DFT results

formula & symmetry & case & functional & remark & average outward movement of the atoms coordinating the defect site [Å] & maximum atomic displacement in the host lattice [Å] \\
\hline
Sc2TiZnN & P4/mmm & neutral N vacancy, 30-atom cell & r2SCAN meta-GGA & - & 0.029 & 0.057 \\
C$_2$CdCoO$_6$ & R$\bar{3}$ & Cd$_\text{Co}^{0}$, periodic cell with 40 atoms & DFT (PBEsol) & - & 0.141 & 0.158 \\
CrFe$_2$Mn$_5$ & I4/mmm & Fe$_\text{Mn}^{0}$ (next to 2 Cr, 4 Fe and 6 Mn), periodic cell with 32 atoms & r2SCAN meta-GGA & doubtful: the cell may not be fully relaxed & -0.028 & 0.101 \\
Ni$_9$SbSn$_2$ & I4/mmm & V$_\text{Ni}^{0}$ (site 3 of 4), periodic cell with 48 atoms & r2SCAN meta-GGA & - & -0.004 & 0.055 \\
CaMg$_5$Sc$_4$ & P4/mmm & V$_\text{Sc}^{0}$ (next to 8 Mg and 6 Sc), periodic cell with 40 atoms & r2SCAN meta-GGA & - & -0.078 & 0.207 \\
Mo3VS4Te4 & Imm2 & neutral S vacancy (next to 3 Mo), 24-atom cell & rVV10 & - & -0.020 & 0.121 \\
BiSbTe & Pnma & V$_\text{Bi}^{0}$, periodic cell with 24 atoms & r2SCAN meta-GGA & - & 0.012 & 0.779 \\
ScHfN2 & P63/mmc & neutral N vacancy, 32-atom cell & r2SCAN meta-GGA & - & 0.050 & 0.062 \\